Simulation summary

- TaSiAs in P4/nmm, (001) surface: DFT-r2SCAN (remark: on (001), next to As and Ta) r2SCAN activation energy for H₂ dissociation from the gas phase 1.02 eV, r2SCAN TS energy for H₂ dissociation relative to the gas-phase molecule and clean surface 1.02 eV, energy of dissociatively adsorbed H₂ with adjacent fragments, using the r²SCAN functional 0.30 eV